[DFT-r2SCAN] RbKRe2O8 [C2/m]: nearest-neighbour Re–O distance = 1.73 Å, nearest-neighbour K–O distance = 2.70 Å, nearest-neighbour Rb–O distance = 3.00 Å
[DFT-r2SCAN] Sn2V3Ti3 [Pmm2]: nearest-neighbour spacing d(Ti–Ti) = 2.54 Å, nearest-neighbour spacing d(V–V) = 2.54 Å, nearest-neighbour Ti–V distance = 2.56 Å, nearest-neighbour V–Sn distance = 2.85 Å